First-principles data

| Crystal | Space group | Case | Method | Remark | Result |
|---|---|---|---|---|---|
| In3Al2P3N2 | R3m | - | GGA-PBEsol | - | lowest zone-center optical phonon frequency (negative if imaginary) 36.53 cm^-1 |
| In3AlAs3Sb | Pmm2 | at 1 GPa | CHGNet 0.3.0 (machine-learned potential) | doubtful: it relaxed to a cell whose proportions differ from the given one's by over 8% | lowest zone-center optical phonon frequency (negative if imaginary) 13.15 cm^-1 |
| BiCuSeO | P4/nmm | +1.5% biaxial strain in the (001) plane | r²SCAN | - | lowest zone-center optical phonon frequency (negative if imaginary) 24.80 cm^-1 |
| K2ZnGeCl6 | R3 | (10-10) plane strained biaxially by +3% | r²SCAN | - | lowest zone-center optical phonon frequency (negative if imaginary) 29.49 cm^-1 |
| POFCl2 | P21/c | - | rVV10 | - | lowest zone-center optical phonon frequency (negative if imaginary) 23.84 cm^-1 |
| CdIn2SnO6 | R-3 | - | r²SCAN | - | lowest zone-center optical phonon frequency (negative if imaginary) 88.77 cm^-1; orientation-averaged phonon thermal conductivity at 300 K 6.811 W/mK; basal-plane (⊥ c) lattice thermal conductivity at T = 300 K 7.336 W/mK; average κL at 300 K (isotopically pure) 6.845 W/mK |
| ZrGe2O6 | P-31m | +6.75% shear strain between [11-20] and [0001] | r²SCAN | - | lowest zone-center optical phonon frequency (negative if imaginary) 149.4 cm^-1; average high-frequency dielectric constant 4.283; isotropically averaged refractive index n(λ → ∞) 2.070 |
| TiHf3B4 | Pmm2 | - | GGA-PBEsol | - | lowest zone-center optical phonon frequency (negative if imaginary) 119.3 cm^-1; λep 0.424; electronic mean free path at T = 300 K 4.740 nm |